First-principles data

V3O6(AsO4) in Pc by r2SCAN+U → formation energy per atom -2.05 eV/atom
Ba2Sr3Cl9 in Pmmn by r2SCAN+rVV10 → formation energy per atom -2.80 eV/atom
TlBO3 in Pnma by r2SCANh → formation energy per atom -1.53 eV/atom
Pb2HgCl6 in Pmc21 by r2SCAN+rVV10 → formation energy per atom -1.19 eV/atom
NaCaCd3Tl in P63mc by r²SCAN → formation energy per atom -0.24 eV/atom
NaBaP in P63/mmc by HSEsol → formation energy per atom -0.84 eV/atom
SrCoO2 in Cmcm by r2SCAN+U → formation energy per atom -2.16 eV/atom
Li10Cu2BN5 in R-3m by r²SCAN → formation energy per atom -0.55 eV/atom
CsKYTaO5 in P4/nmm by r²SCAN → formation energy per atom -2.93 eV/atom
Li2Hg2O3 in Cmcm by r²SCAN → formation energy per atom -1.13 eV/atom
CoMnN2 in R3m by r²SCAN → formation energy per atom -0.19 eV/atom
LiV2F7 in C2221 by r2SCAN+rVV10 → formation energy per atom -3.28 eV/atom
Th2Ta6O19 in P63/mcm by r²SCAN → formation energy per atom -3.32 eV/atom
LiCuO2 in P3m1 by r2SCAN+rVV10 → formation energy per atom -1.25 eV/atom
Co2F7 in P-1 by r2SCAN+U → formation energy per atom -1.83 eV/atom
LaYAl2 in P21/m by r²SCAN → formation energy per atom -0.41 eV/atom
Li2NiTiO4 in Imma by r²SCAN → formation energy per atom -2.40 eV/atom
Na3MnO4 in Pmn21 by GGA-PBE → formation energy per atom -1.71 eV/atom
EuMgHF3 in Cmc21 by r²SCAN → formation energy per atom -3.06 eV/atom
Li2InGaS4 in Pc by r²SCAN → formation energy per atom -1.16 eV/atom
La2NiCuZn4 in Amm2 by GGA-PBE → formation energy per atom -0.35 eV/atom
spinel Hf3N4 by r²SCAN → formation energy per atom -1.86 eV/atom
BHS in R-3 by r²SCAN → formation energy per atom -0.35 eV/atom
CsTlI4 in P6222 by GGA-PBE → formation energy per atom -0.74 eV/atom